Computed values

Formula	System	Method	Remark	⁶⁷Zn quadrupole coupling constant (C_Q) [MHz]
indium zinc oxide (amorphous, 1 In per 2 Zn)	Zn atom (bonded to 4 O at 1.90 to 2.05 Å), defect-free, quenched sample 6	HSE06 on r2SCAN geometries	such values missed their lab check; a learned potential made the glass	-21.0
amorphous Ga-Zn oxide (Ga:Zn = 1:5)	Zn atom (bonded to 4 O; 2.64 Å from the defect) at an O vacancy (charge +2; the missing O was bonded to 4 Zn; nearest metals Zn at 2.0 Å, Zn at 2.2 Å, Zn at 2.6 Å, Zn at 2.9 Å and Zn at 3.3 Å)	LAK on r2SCAN geometries	such values missed their lab check; a learned potential made the glass; the sign means little, as η is near 1	11.5
indium zinc oxide (amorphous, 1 In per 5 Zn)	Zn atom (bonded to 4 O; to 5 O without the defect; 2.50 Å from the defect) at an O vacancy (charge 0; the missing O was bonded to 4 Zn; nearest metals Zn at 1.6 Å, Zn at 1.7 Å, Zn at 1.8 Å, Zn at 2.5 Å and In at 3.0 Å)	LAK on r2SCAN geometries	such values missed their lab check; a learned potential made the glass; it may ionize in a larger cell	-19.5